Compound  Symmetry  Case  Functional  Remark  Result
hexagonal FeTe  P6_3/mmc  -  r2SCAN meta-GGA  doubtful: it includes the strain energy of another functional's geometry  E_f 0.17 eV/atom
NbS2  -  2D sheet  DFT-LDA  -  work function φ 6.29 eV